{"compound": "stack of pseudomorphic Ge on Si0.25Ge0.75(001)", "system": "at interface 1", "method": "TASK", "remark": "not checked against measurements", "conduction band offset (CBM of Si0.25Ge0.75 less that of Ge) [eV]": -0.13}